## Al6C3N2 (R-3m), n-type carriers
r²SCAN + spin-orbit coupling results
remark: The undoped crystal's own electrons and holes change the coefficient by 10 μV/K or more up to 10²⁰ per cm³ at 300 K, up to 10²⁰ at 600 K and up to 10²⁰ at 900 K, and the second set's often at heavier doping and lower temperature too. Those values hang on the gap, and on giving electrons and holes the same relaxation time. r2SCAN can close a real gap. HSE06 gives these bands a gap of 0.40 eV
Seebeck coefficient at room temperature and a carrier concentration of 1e+18 cm⁻³: -92 uV/K
Seebeck coefficient at room temperature and a carrier concentration of 1e+19 cm⁻³: -94 uV/K
Seebeck coefficient at room temperature and a carrier concentration of 1e+20 cm⁻³: -103 uV/K
Seebeck coefficient at room temperature and a carrier concentration of 1e+21 cm⁻³: -21 uV/K

## Mg2HfO4 (C2/m), valence-band holes
HSE06 + spin-orbit coupling results
Seebeck coefficient at room temperature and a carrier concentration of 1e+18 cm⁻³: 549 uV/K
Seebeck coefficient at room temperature and a carrier concentration of 1e+19 cm⁻³: 353 uV/K
Seebeck coefficient at room temperature and a carrier concentration of 1e+20 cm⁻³: 171 uV/K
Seebeck coefficient at room temperature and a carrier concentration of 1e+21 cm⁻³: 73 uV/K

## SrMgCr2O8 (P-3m1), n-type carriers
r²SCAN + spin-orbit coupling results
remark: The electrons are so heavy that they may hop rather than move in bands, which the calculation assumes
Seebeck coefficient at room temperature and a carrier concentration of 1e+18 cm⁻³: -792 uV/K
Seebeck coefficient at room temperature and a carrier concentration of 1e+19 cm⁻³: -594 uV/K
Seebeck coefficient at room temperature and a carrier concentration of 1e+20 cm⁻³: -396 uV/K
Seebeck coefficient at room temperature and a carrier concentration of 1e+21 cm⁻³: -197 uV/K

## SrBiO3 (R3), electrons
r²SCAN + spin-orbit coupling results
Seebeck coefficient at room temperature and a carrier concentration of 1e+18 cm⁻³: -720 uV/K
Seebeck coefficient at room temperature and a carrier concentration of 1e+19 cm⁻³: -522 uV/K
Seebeck coefficient at room temperature and a carrier concentration of 1e+20 cm⁻³: -326 uV/K
Seebeck coefficient at room temperature and a carrier concentration of 1e+21 cm⁻³: -146 uV/K

## Sc2SeS2 (Immm), holes
r²SCAN + spin-orbit coupling results
Seebeck coefficient at room temperature and a carrier concentration of 1e+18 cm⁻³: 432 uV/K
Seebeck coefficient at room temperature and a carrier concentration of 1e+19 cm⁻³: 252 uV/K
Seebeck coefficient at room temperature and a carrier concentration of 1e+20 cm⁻³: 141 uV/K
Seebeck coefficient at room temperature and a carrier concentration of 1e+21 cm⁻³: 55 uV/K

## alpha-distrontium divanadate (P-1), valence-band holes
r²SCAN + spin-orbit coupling results
remark: The holes are so heavy that they may hop rather than move in bands, which the calculation assumes
Seebeck coefficient at room temperature and a carrier concentration of 1e+18 cm⁻³: 761 uV/K
Seebeck coefficient at room temperature and a carrier concentration of 1e+19 cm⁻³: 562 uV/K
Seebeck coefficient at room temperature and a carrier concentration of 1e+20 cm⁻³: 365 uV/K
Seebeck coefficient at room temperature and a carrier concentration of 1e+21 cm⁻³: 177 uV/K

## CaSn(AsO4)2 (C2/m), electrons
r²SCAN + spin-orbit coupling results
Seebeck coefficient at room temperature and a carrier concentration of 1e+18 cm⁻³: -395 uV/K
Seebeck coefficient at room temperature and a carrier concentration of 1e+19 cm⁻³: -206 uV/K
Seebeck coefficient at room temperature and a carrier concentration of 1e+20 cm⁻³: -65 uV/K

## Ag2HgSnTe2S2 (Fmm2), valence-band holes
r²SCAN + spin-orbit coupling results
remark: The undoped crystal's own electrons and holes change the coefficient by 10 μV/K or more up to 10¹⁹ per cm³ at 300 K, up to 10²⁰ at 600 K and up to 10²⁰ at 900 K, and the second set's often at heavier doping and lower temperature too. Those values, of which some even have their sign reversed, hang on the overlap, and on giving electrons and holes the same relaxation time. r2SCAN can close a real gap. HSE06 gives these bands a gap of 0.29 eV
Seebeck coefficient at room temperature and a carrier concentration of 1e+18 cm⁻³: 16 uV/K
Seebeck coefficient at room temperature and a carrier concentration of 1e+19 cm⁻³: 135 uV/K
Seebeck coefficient at room temperature and a carrier concentration of 1e+20 cm⁻³: 185 uV/K
Seebeck coefficient at room temperature and a carrier concentration of 1e+21 cm⁻³: 56 uV/K

## Ba2SrSeO6 (Fm-3m), electrons
r²SCAN + spin-orbit coupling results
Seebeck coefficient at room temperature and a carrier concentration of 1e+18 cm⁻³: -413 uV/K
Seebeck coefficient at room temperature and a carrier concentration of 1e+19 cm⁻³: -222 uV/K
Seebeck coefficient at room temperature and a carrier concentration of 1e+20 cm⁻³: -83 uV/K
Seebeck coefficient at room temperature and a carrier concentration of 1e+21 cm⁻³: -49 uV/K

## cubic vacancy-ordered double perovskite rubidium hexaiodotellurate(IV), n-type carriers
HSE06 + spin-orbit coupling results
Seebeck coefficient at room temperature and a carrier concentration of 1e+18 cm⁻³: -445 uV/K
Seebeck coefficient at room temperature and a carrier concentration of 1e+19 cm⁻³: -252 uV/K
Seebeck coefficient at room temperature and a carrier concentration of 1e+20 cm⁻³: -93 uV/K
Seebeck coefficient at room temperature and a carrier concentration of 1e+21 cm⁻³: -21 uV/K

## SrBiGaO4 (Cmcm), valence-band holes
r²SCAN + spin-orbit coupling results
Seebeck coefficient at room temperature and a carrier concentration of 1e+18 cm⁻³: 643 uV/K
Seebeck coefficient at room temperature and a carrier concentration of 1e+19 cm⁻³: 446 uV/K
Seebeck coefficient at room temperature and a carrier concentration of 1e+20 cm⁻³: 256 uV/K
Seebeck coefficient at room temperature and a carrier concentration of 1e+21 cm⁻³: 106 uV/K

## AgZnGaSe3 (Cm), n-type carriers
HSE06 + spin-orbit coupling results
Seebeck coefficient at room temperature and a carrier concentration of 1e+18 cm⁻³: -232 uV/K
Seebeck coefficient at room temperature and a carrier concentration of 1e+19 cm⁻³: -82 uV/K
Seebeck coefficient at room temperature and a carrier concentration of 1e+20 cm⁻³: -23 uV/K